Sn₃In₃Li₂ in Imm2 by DFT (r2SCAN) → transport spin polarization (negative if minority spins dominate) 0.00 %, minimum plasma frequency over all directions 3.92 eV, largest plasma energy ħω_p along any direction 4.10 eV, product of bulk resistivity and electron mean free path 26.0 10⁻¹⁶ Ω m², resistivity × electron MFP, best axis 24.6 10⁻¹⁶ Ω m², ρ × λ (worst-case axis) 28.2 10⁻¹⁶ Ω m²
W₃O₁₃P₂ in P6̄2m by DFT (PBEsol) → transport spin polarization (negative if minority spins dominate) 0.00 %, ratio of the largest to the intermediate principal plasma frequency 8.7
Ta₈BaO₁₂ in R3̄ by DFT (r2SCAN) → transport spin polarization (negative if minority spins dominate) 0.00 %, minimum plasma frequency over all directions 1.75 eV, largest plasma energy ħω_p along any direction 2.40 eV, product of bulk resistivity and electron mean free path 32.0 10⁻¹⁶ Ω m², resistivity × electron MFP, best axis 24.2 10⁻¹⁶ Ω m², ρ × λ (worst-case axis) 38.3 10⁻¹⁶ Ω m²
Ga₂Pt₂Ge in P3̄m1 by DFT (r2SCAN) → transport spin polarization (negative if minority spins dominate) 0.00 %, minimum plasma frequency over all directions 3.29 eV, largest plasma energy ħω_p along any direction 6.10 eV, product of bulk resistivity and electron mean free path 14.1 10⁻¹⁶ Ω m², resistivity × electron MFP, best axis 11.3 10⁻¹⁶ Ω m², ρ × λ (worst-case axis) 27.7 10⁻¹⁶ Ω m²
Lu₂PSe in P6₃/mmc by r2SCAN+rVV10 → transport spin polarization (negative if minority spins dominate) 0.00 %, r.m.s. velocity on the Fermi surface 6.41 10⁵ m/s, minimum plasma frequency over all directions 1.43 eV, product of bulk resistivity and electron mean free path 19.1 10⁻¹⁶ Ω m², resistivity × electron MFP, best axis 13.4 10⁻¹⁶ Ω m², ρ × λ (worst-case axis) 136.3 10⁻¹⁶ Ω m²
GaZn₂Cu₃ in P3̄m1 by DFT (r2SCAN) → transport spin polarization (negative if minority spins dominate) 0.00 %, minimum plasma frequency over all directions 8.27 eV, largest plasma energy ħω_p along any direction 8.86 eV, product of bulk resistivity and electron mean free path 9.1 10⁻¹⁶ Ω m², resistivity × electron MFP, best axis 8.6 10⁻¹⁶ Ω m², ρ × λ (worst-case axis) 10.4 10⁻¹⁶ Ω m²
In₂AuLi in Fm3̄m by r2SCAN+rVV10 → transport spin polarization (negative if minority spins dominate) 0.00 %, r.m.s. velocity on the Fermi surface 12.66 10⁵ m/s, minimum plasma frequency over all directions 7.45 eV, product of bulk resistivity and electron mean free path 11.9 10⁻¹⁶ Ω m², resistivity × electron MFP, best axis 11.9 10⁻¹⁶ Ω m², ρ × λ (worst-case axis) 11.9 10⁻¹⁶ Ω m²
Sn₂TlKO₆ in Fm3̄m by r2SCAN+rVV10 → transport spin polarization (negative if minority spins dominate) 0.00 %, r.m.s. velocity on the Fermi surface 2.66 10⁵ m/s, minimum plasma frequency over all directions 2.87 eV, product of bulk resistivity and electron mean free path 19.6 10⁻¹⁶ Ω m², resistivity × electron MFP, best axis 19.6 10⁻¹⁶ Ω m², ρ × λ (worst-case axis) 19.6 10⁻¹⁶ Ω m²
V3GeC2 in P63/mmc by DFT (r2SCAN) → transport spin polarization (negative if minority spins dominate) 0.00 %, minimum plasma frequency over all directions 2.83 eV, largest plasma energy ħω_p along any direction 3.97 eV, product of bulk resistivity and electron mean free path 11.5 10⁻¹⁶ Ω m², resistivity × electron MFP, best axis 10.1 10⁻¹⁶ Ω m², ρ × λ (worst-case axis) 15.8 10⁻¹⁶ Ω m²
Cu₅Te₄ in P4mm by DFT (r2SCAN) → transport spin polarization (negative if minority spins dominate) 0.00 %, minimum plasma frequency over all directions 2.40 eV, largest plasma energy ħω_p along any direction 4.53 eV, product of bulk resistivity and electron mean free path 17.9 10⁻¹⁶ Ω m², resistivity × electron MFP, best axis 13.8 10⁻¹⁶ Ω m², ρ × λ (worst-case axis) 43.9 10⁻¹⁶ Ω m²
PbMg₂N in R3̄m by DFT (r2SCAN) → transport spin polarization (negative if minority spins dominate) 0.00 %, minimum plasma frequency over all directions 1.47 eV, largest plasma energy ħω_p along any direction 6.91 eV, product of bulk resistivity and electron mean free path 16.7 10⁻¹⁶ Ω m², resistivity × electron MFP, best axis 11.9 10⁻¹⁶ Ω m², ρ × λ (worst-case axis) 87.0 10⁻¹⁶ Ω m²
LuSe2S in Cmcm by r2SCAN+rVV10 → transport spin polarization (negative if minority spins dominate) 0.00 %, r.m.s. velocity on the Fermi surface 17.28 10⁵ m/s, minimum plasma frequency over all directions 0.34 eV, product of bulk resistivity and electron mean free path 16.1 10⁻¹⁶ Ω m², resistivity × electron MFP, best axis 10.7 10⁻¹⁶ Ω m², a-axis plasma frequency 8.85 eV